SiH3(NMe2) adsorbed on dried amorphous SiO2, with strained, exposed Si and 1.4 free OH per nm² (undissociated, 0.69 molecules/nm²) was studied in RPBE-D3//r2SCAN+rVV10 (remark: the same calculation in r2SCAN+rVV10 missed its lab check; one small patch, and a learned potential made the glass; the surface is metastable, as it has a lower form; at best metastable, as a reacted form is lower in r2SCAN+rVV10), where its energy of adsorption, negative when adsorption is favorable equals -1.53 eV.
AlCl₃ on unpassivated, bare Cu(100) (undissociated, 0.99 molecules/nm²) was studied in vdW-DF2 (remark: the same calculation in r2SCAN+rVV10 missed its lab check; counts from the monomer, though the vapour can be largely dimers), where its energy of adsorption, negative when adsorption is favorable equals -0.84 eV.
NH₃* on Ru(0001) with C5H5 preadsorbed at 1.9 nm⁻² (simulation cell of 1.59 nm² in the surface plane) was studied in optB88-vdW//rev-vdW-DF2 (remark: the same calculation in rev-vdW-DF2 missed its lab check on clean surfaces), where its Ead (negative = bound) equals -0.81 eV.
Ti(NMe2)4 adsorbed on Si0.5Ge0.5(100)-(2×1), with one H on each dimer atom (undissociated, 0.82 molecules/nm²) was studied in HSE06-D3//r2SCAN+rVV10 (remark: not checked against measurements; one random arrangement of the alloy), where its energy of adsorption, negative when adsorption is favorable equals -0.79 eV.